Computed values

Formula & Space group & System & Functional & Result \\
\hline
VW & Fd-3m & 2 + 2 superlattice & r2SCAN & DOS near E$_{F}$ (about ±0.4 eV) 0.931 states/eV per atom; Drude ħω_p (rms average over x, y and z) 7.247 eV; mean ρ$_{0}$ × λ over crystal directions 5.840 10⁻¹⁶ Ω m² \\
RbSnInBr$_{4}$Cl$_{2}$ & C2, monoclinic & - & HSE06 & E$_{f}$ -1.25 eV atom⁻¹ \\
In$_{3}$AlSb$_{3}$As & Cm, monoclinic & -1.5% uniaxial strain along [100], other dimensions held & B3PW91 & computed minimum direct band gap 0.960 eV \\
Cs$_{2}$K$_{3}$NaH$_{4}$F$_{2}$ & C2, monoclinic & +0.5% biaxial strain in the (001) plane & r2SCAN & lattice parameter a 6.567 Å; unit cell dimension b 13.58 Å; length of lattice vector c 6.510 Å; mass density 2.638 g/cm3; mean nearest-neighbour distance 2.560 Å; minimum distance from Na to its nearest neighbors 2.288 Å \\
Nb$_{2}$As & I4/mmm, tetragonal & - & r2SCAN & volume 17.2 Å3/atom \\
Ag$_{4}$LiI$_{5}$ & R$\bar{3}$m, rhombohedral & - & PET-OMat-S (machine-learned potential) & E$_{f}$ -0.48 eV atom⁻¹ \\
ZrSe$_{3}$ & P2$_{1}$/m, monoclinic & +3% biaxial strain in the (001) plane & HSE03+SOC & computed minimum direct band gap 1.362 eV \\
CrB-type YGe & Cmcm, orthorhombic & - & optB88-vdW+SOC & DOS near E$_{F}$ (about ±0.2 eV) 0.525 states/eV per atom \\